{"compound": "Na2TiF6", "space_group": "P-62m", "method": "PBEsol", "remark": "doubtful", "hole mass (harmonic mean over directions) [m_e]": 5.874}
{"compound": "tetragonal In2AgNb", "space_group": "#123", "method": "MACE-MPA-0 (machine-learned potential)", "shear modulus (Hill average) [GPa]": 42.43, "Young's modulus (Hill average) [GPa]": 111.3, "elastic constant C11 [GPa]": 125.1, "elastic constant C12 [GPa]": 65.78, "elastic constant C13 [GPa]": 94.25, "elastic constant C33 [GPa]": 149.5}